Computed values

We ran DFT (PBEsol) on a (100)-oriented CaMgSb₂ surface [Pmmn] (t_film = 8.7 Å) and found that its ionization potential is 3.76 eV.
When a freestanding sheet of Sb₂CrS₆ [C2/m] (1L) is calculated with DFT (LDA), the density of states within about 0.2 eV of the Fermi level is 0.317 states/eV per atom, the spin polarisation near the Fermi level is -48.79 % and the largest spin moment on one atom is 2.439 μB.
We ran DFT (PBEsol) on a (100) film of Zn2In3 (about 11 Å thick, with Mg for the outermost In) and found that its density of states within about 0.2 eV of the Fermi level is 0.439 states/eV per atom.
When Ca_Mg (site 2 of 2) in Mg₂SnSiAs₄ [I-4] (site fraction 1/10) is calculated with DFT (PBEsol), the substitution energy is -0.53 eV.
We ran BLYP on neutral V_Al (site 2 of 5) in Sc₂InAl₅N₈ [Pm] (32-atom host supercell, chemical potentials taken from the elemental phases) (remark: doubtful: it includes the strain energy of another functional's geometry) and found that its formation energy is 8.68 eV.
When Ca₂FeO₃Br [P4/nmm] is calculated with r²SCAN+rVV10 (remark: not the ground state), the magnetic moment is 0.67 μB/atom.
When neutral V_Si (site 4 of 5) in Sn₇Si₅ [Pm] (supercell of 24 atoms, under silicon-rich conditions) is calculated with DFT (r2SCAN) (remark: doubtful), the formation energy is 1.76 eV.
When SrSiAs₂ [I-42d] is calculated with DFT (LDA), the electron effective mass is 0.37 m_e.
We ran DFT (PBEsol) on a (110) thin film of MoNi₂Zn (≈7 Å thick, Mo → Cr substitution at the outermost Mo sites) and found that its calculated band gap is 0.00 eV.
When neutral V_Si (next to 6 Ti and 3 Zr) in ZrTiSi [P31m] (27-atom host supercell, chemical potentials taken from the elemental phases) is calculated with DFT (r2SCAN), the formation energy is 4.47 eV.
When neutral In_Ca in Ca₂Au₃InAl₄ [P-4m2] (30-atom host supercell, chemical potentials taken from the elemental phases) is calculated with rMS-RPBEl (remark: doubtful: it includes the strain energy of another functional's geometry), the formation energy is 2.30 eV.
We ran DFT (LDA) on the (110) surface of HgZnTe2 [I-42d] (8.9 Å film) and found that its electron affinity is 4.03 eV.
We ran MS-B86bl on Sb_Bi (site 1 of 2) in BiS₂ [C2/m] (site fraction 1/12) (remark: doubtful: it includes the strain energy of another functional's geometry) and found that its substitution energy is 0.21 eV.
We ran hybrid DFT (HSE06) on the (001) surface of Ti2VO6 [Pnnm] (12.4 Å film) and found that its mean distance to the nearest neighbour is 1.822 Å, its distance between the film's outermost nuclei is 11.38 Å and its shortest distance between two atoms is 1.793 Å.
When BaCaCuN [Cmcm] is calculated with DFT (PBEsol), the formation energy is -0.42 eV/atom.
When Pb_Bi in RbK₂BiI₆ [R3] (site fraction 1/4) is calculated with hybrid DFT (HSE06), the lattice constant a is 8.786 Å, the lattice constant c is 22.96 Å, the mean distance from the doped site to its 6 nearest neighbours is 3.113 Å and the change in volume per atom is 0.096 %.
We ran DFT (PBEsol) on a (100)-oriented NaLiTe surface [Pnma] (t_film = 11.4 Å) and found that its ionization potential is 5.40 eV.
When Cl substituting for N in Mg3AuN [Pm-3m] (1 in 8) is calculated with DFT (PBEsol) (remark: doubtful), the density of states within about 0.4 eV of the Fermi level is 0.312 states/eV per atom.
When Ga substituting for Si (next to 4 Hf and 4 Si) in HfSi2 [C2/c] (1 in 20) is calculated with DFT (r2SCAN), the lattice constant a is 3.665 Å, the lattice constant b is 14.62 Å, the lattice constant c is 3.640 Å, the mean distance from the doped site to its 8 nearest neighbours is 2.713 Å and the change in volume per atom is 0.360 %.
We ran DFT (PBEsol) on a (10-10)-oriented Hf₂PdP₂ surface [P6₃/mmc] (t_film = 13.5 Å) and found that its surface energy is 2.09 J/m2.
When Mg₃BeGe₄P₈ [C2] is calculated with DFT (PBEsol), the hole mass (harmonic mean over directions) is 0.303 m_e, the median energy of the optical transitions is 4.082 eV and the energy of mixing from MgGeP2 and BeGeP2 in the I-42d structure is 40.44 meV/atom.
We ran optPBE-vdW on YScZn₆ [P4/mmm] and found that its density of states within about 0.4 eV of the Fermi level is 0.308 states/eV per atom.
When LuBiO₄ [P2₁/c] is calculated with DFT (r2SCAN), the shortest distance between two atoms is 2.061 Å.
We ran DFT (r2SCAN) on CrN [P6₃/mmc] and found that its density of states within about 0.2 eV of the Fermi level is 0.649 states/eV per atom.